Calculated properties

In2GaAlO6 (P-6m2, no. 187), O-site P (P_O) (next to 3 Ga), 16.7% P substitution by GGA-PBEsol -> calculated gap between filled and empty levels 0.000 eV